Simulation summary

Task: estimate the LAK on r²SCAN geometries result for an O atom (bonded to 1 In and 2 Zn at 1.89 to 2.13 Å) in reduced-density amorphous InGaZnO4 (ρ = 5.53 g cm⁻³) (defect-free, melt-quenched sample 8) (remark: such values missed their lab check; a learned potential made the glass; the sign means little, as η is near 1).
Answer: ¹⁷O quadrupole coupling constant (C_Q) 4.29 MHz